Simulation summary

1. the reaction Mo(NH3)P(PF3)4* → Mo(NH3)P(PF3)3* + PF3* on Mo/N-terminated β-Mo2N(001): optB88-vdW//rev-vdW-DF2 (remark: the same calculation in rev-vdW-DF2 missed its lab check) activation energy from the adsorbed reactant 0.80 eV
2. Pca2_1 Hf0.5Zr0.5O2(111) ferroelectric capacitor with Rh(111) electrodes under short-circuit boundary conditions, 6 cation planes thick, ordered alloy, fcc Rh strained to fit the film, abrupt single-domain model, polarization counted from cubic fluorite, with 1/2 F added for each outermost cation at its top interface, polarized away from the top interface: RPBE on r2SCAN+rVV10 geometries (remark: not checked against measurements) change in electron barrier height at the top interface relative to the stoichiometric interface 0.04 eV
3. clean NiSi(010) slab (Miller indices referred to the Pnma cell with b shortest), C atom (bonded to H and 2 C, and to Ni of the surface) of intact adsorbed CoCp2, adsorbed at an areal density of 0.89/nm²: r2SCAN on r2SCAN+rVV10 geometries (remark: the thin slab distorts; the surface is metastable, as it has a lower form; partly dissociated, with a bond stretched by over 18%; a bond of the surface opens) Q_Bader of C (ground state) -0.12 e, QTAIM charge of C in the presence of the core hole, including the hole's charge -1.25 e, number of electrons gained by the adsorbate on core-hole formation from Bader analysis, which overestimates the charge transfer 0.83
4. aqueous SiH(OH)2-H + F⁻ reaction (Si–H scission), 3 additional explicit H₂O, etchant at 1 mol L⁻¹, associative reaction path: ωB97M-V/SMD//B3LYP-D4 (remark: this method missed its lab check) gas-phase electronic contribution to the activation free energy at 25 °C -63.3 kJ mol⁻¹, continuum solvation contribution to ΔG‡ at 25 °C 73.0 kJ mol⁻¹, zero-point component ΔE_ZPE of the Gibbs activation energy at 25 °C 6.0 kJ mol⁻¹, ΔH_therm contribution to ΔG‡(25 °C) -7.3 kJ mol⁻¹, entropic component of the activation free energy (−TΔS, 25 °C) 65.6 kJ mol⁻¹
5. OH-covered monoclinic HfO2(-111) (2.3 terminal OH nm⁻², 2.3 bridging OH nm⁻²), band of the antisymmetric Al-C stretch of CH2 bonded to Al and C (mixed with the bend of OH bonded to Al and Hf; one mode per cell) at the reacting site after the step O-H* + AlEt3 → O-AlEt2* + C2H6, 1.3 nm² supercell: r2SCAN+rVV10 (remark: such values missed their lab check in r2SCAN+rVV10; the product may have lower forms) harmonic vibrational wavenumber ν̃ 647 1/cm
6. antipolar orthorhombic (Pbca) Hf0.5Zr0.5O2 with Tm on 12.5% of the cation sites and compensating vacancies on 3.12% of the O sites, stress-free, one quasi-random Hf14Zr14Tm4O62 cell: DFT-r2SCAN (remark: not checked against measurements) energy relative to the polar orthorhombic Pca2_1 phase -0.9 meV per formula unit
7. CH3N(CH3)CH2CHCH2 on the (101) face of Al/Cu-terminated θ-CuAl2: rev-vdW-DF2 smallest bond length between C of the adsorbate and Al of the surface 2.03 Å, smallest bond length between C of the adsorbate and Cu of the surface 2.02 Å, smallest bond length between N of the adsorbate and Al of the surface 2.09 Å, r_max(C–C), adsorbate-internal bonds 1.52 Å, maximum C–N bond distance in the adsorbate 1.50 Å
8. reaction Ru(hfac)2(CO)2* → Ru(hfac)2(CO)* + CO* on Ru(0001) precovered with 5.0 H per nm², 1.59 nm² cell, hfac: hexafluoroacetylacetonate: RPBE//rev-vdW-DF2 (remark: the search may have missed a lower arrangement of the layer; the reactant is unbound in this method, so this means little; the top lies below the separated reactants or products) activation energy from the adsorbed reactant -0.57 eV
9. β-Si3N4(0001) functionalized with NH2 at 6.0/nm² and NH at 6.0/nm², band of the N-H stretch of hydrogen-bonded NH2 bonded to Hf and Si (one mode per cell) at the reacting site before the step N-HfCl3* + N2H4 → N-HfCl2(NHNH2)* + HCl (earlier: HfCl4 binds at N-H and loses Cl as HCl), 1.5 nm² supercell: DFT-PBEsol (remark: not checked against measurements) infrared band strength per cell for out-of-plane polarisation 44 km/mol
10. TiN (titanium nitride) (No. 225), cleavage through a sheet of S on N sites in the (100) plane, S at 2.79 atoms per nm² = 1 per 4 primitive cells of the plane, no net charge, cut between atomic planes spaced 2.12 Å, Ti+N on both sides, relaxed cleaved surface carrying S: DFT-r2SCAN Bader charge on S -1.27 e, nearest S–Ti separation 2.529 Å, vertical position of S with respect to the outermost host atom (positive outward) 1.12 Å
11. hexagonal La2O3(0001) hydroxylated to 10.0 OH groups/nm², surface O atom (bonded to H and 2 La, and to Hf of the adsorbate; level with the adsorbate-free surface's top heavy atom) beside the adsorbed product of the step O-Hf(NMe2)3* + H2O → O-Hf(NMe2)2(OH)* + HNMe2 (earlier: Hf(NMe2)4 binds at O-H and loses NMe2 as HNMe2), adsorbed at an areal density of 0.83/nm²: r2SCAN on r2SCAN+rVV10 geometries (remark: one of several forms of this termination; the surface is metastable, as it has a lower form; the product may have lower forms; a little less sure, as it converged slowly) QTAIM charge of O in the presence of the core hole, including the hole's charge -0.85 e
12. surface step RhCl(CO)2* + Si* → Rh(CO)2* + SiCl* on the (100) face of rhodium: r2SCAN+rVV10//rev-vdW-DF2 (remark: the same calculation in rev-vdW-DF2 missed its lab check; a lower path, on which other bonds change too, may exist) activation energy E_a (reference: reactants adsorbed separately) 0.99 eV
13. h-boron nitride (No. 194), B_N-C_N complex, at the measured lattice, charge -1, atom: N with 3 B at 1.40 to 1.45 Å, 2.6 Å from the defect: PBEsol ΔSCF on r2SCAN geometries (remark: such values missed their lab check) N 1s BE shift vs. pristine crystal -1.59 eV
14. otherwise H-covered 3C-SiC(001)-2×1, reaction H(g) + Cl* → HCl(g) (abstraction by a radical) at a surface Si atom, Si-H at a neighbouring site, 1.52 nm² periodic surface cell: transition-state theory on rev-vdW-DF2//r2SCAN+rVV10 (remark: r2SCAN+rVV10 missed its lab check on barriers) log10(rate/s⁻¹) per free site from the gas at 1 Torr, 1100 °C 5.1, log10(rate/s⁻¹) per free site from the gas at 1 Torr, 1350 °C 5.2, log10(rate/s⁻¹) per free site from the gas at 1 Torr, 1600 °C 5.3
15. centrosymmetric orthorhombic (Pbcn) Hf0.5Zr0.5O2 with Ti dopants on 12.5% of the metal sites, in-plane cell vectors of the polar phase's (001) plane scaled by -2% biaxial strain, own orientation of lowest energy, one special quasi-random Hf14Zr14Ti4O64 cell: r2SCAN+rVV10 (remark: not checked against measurements) energy relative to the polar orthorhombic Pca2_1 film 6.3 meV per formula unit
16. a-SiO2 on a-InGaZnO4 (model 2), O atom (bonded to 2 Si at 1.72 to 1.73 Å and 1 In at 2.19 Å; 4.6 Å from the defect's centre; 0.3 Å into the amorphous SiO2 from the interface) at an O vacancy (charge +2; 2.9 Å into the amorphous SiO2 from the interface) in a stack: PBEsol ΔSCF on HSE06 geometries (remark: atoms' shifts narrowly missed their lab check; one small model of the interface; includes a wider rearrangement of the stack; atoms move off their sites; includes this model's interface dipole) final-state contribution to the O 1s core-level shift relative to the mean line inside defect-free amorphous InGaZnO4 0.95 eV
17. H-terminated Ge(111), neutral Te atom on Ge's site, surface cell area 1.25 nm²: rev-vdW-DF2//r2SCAN+rVV10 (remark: r2SCAN+rVV10 missed its lab check; includes a rearrangement of the surface) segregation energy from layer 8 to the first subsurface layer (negative if favourable) -0.96 eV, energy of segregation from the 8th to the 3rd atomic layer (negative when favoured) -0.89 eV
18. the aqueous oxidation of the Si-Ge bond of SiH2(OH)-GeH3 (a cluster model of SiGe) by H2O2 with NH3, 3 further explicit waters, etchant at 1 mol/L, its parts already together, multistep oxidation: r2SCAN-D4/SMD//B3LYP-D4 (remark: this method missed its lab check; the change with temperature is unreliable; ωB97M-V's barriers for Ge and SiGe are far above those from measured etch rates) log₁₀(k_TST/s⁻¹) per bond (80 °C, [preassociated etchant] = 1 M) 7.6
19. Si vacancy with added 3 H near the interface of nitrided SiO2 on 4H-SiC(11-20), distance 2.2 Å from interface 1 into 4H-SiC: DFT-r2SCAN (remark: one site in one model; one charge is only metastable; the defect moves or rebonds away from this site; includes a wider rearrangement of the stack; its depth differs with its charge; the same calculation in HSE06 missed its lab check) ε(+3/+1) − E_VBM, 4H-SiC -0.72 eV, ε(+2/+1) − E_VBM, 4H-SiC -1.60 eV
20. bare, unpassivated (110) RuAl, Ru atom (bonded to 6 C, and to 2 Ru and 2 Al of the surface) of intact adsorbed RuCp2, adsorbed at an areal density of 1.00/nm²: PBEsol ΔSCF on r2SCAN+rVV10 geometries (remark: not checked against measurements; partly dissociated, with a bond stretched by over 18%; at best metastable, as a reacted form is lower; less sure for a transition metal in a compound) core-level Ru 3d5/2 binding-energy shift (relative to Ru bonded to 10 C in gaseous RuCp2, after adding the adsorbate-free surface's work function) -1.27 eV
21. α-quartz SiO2(10-10) with 7.6 vicinal silanols per nm², etch step (*O)3Si(OH) + H2O(g) → (*O)2Si(OH)2 + *OH (H2O breaking the Si-O back bond), 1.31 nm² supercell: transition-state theory on RPBE//r2SCAN+rVV10 (remark: r2SCAN+rVV10 missed its lab check on barriers) log10(r/s⁻¹) for barrier crossing per vacant site from the gas at 1 Torr and 25 °C -32.7, log10(r/s⁻¹) for barrier crossing per vacant site from the gas at 1 Torr and 250 °C -17.9, log10(r/s⁻¹) for barrier crossing per vacant site from the gas at 1 Torr and 600 °C -9.9, log base 10 of the per-second reaction rate constant of the adsorbed species at 25 °C -25.3, log base 10 of the per-second reaction rate constant of the adsorbed species at 250 °C -9.2
22. InP (indium phosphide), Be_In-O_P complex, charge +2, atom: Be with 1 O at 1.50 Å and 2 P at 2.14 Å, part of the defect: PBEsol ΔSCF on r2SCAN geometries (remark: such values missed their lab check, which had only other elements; one k-point can split like atoms by about 0.3 eV) Be 1s core-level shift with respect to Be_In in the -1 charge state 0.85 eV
23. O vacancy with added NH near the interface of amorphous HfO2 on amorphous SiO2, d_int = 1.2 Å (in a-HfO2, from interface #1): DFT-r2SCAN (remark: one site in one model; a nearby site is lower; a lower state of another sort isn't counted; a lower structure may be missing; the passivant doesn't stay bonded at the defect; includes a wider rearrangement of the stack; an unsure charge correction; its depth differs with its charge; not checked against measurements) energy released on binding a free NH radical with the Fermi level at the top of the amorphous HfO2 valence band 7.91 eV
24. atomic O on the Ir(100) surface, 1.7 O atoms/nm², most stable site: rev-vdW-DF2 (remark: the real surface reconstructs, unlike this one) height of the oxygen atom over the uppermost atoms of the pristine surface 1.38 Å, shortest d(O–Ir) 1.94 Å, Bader charge on O -0.69 e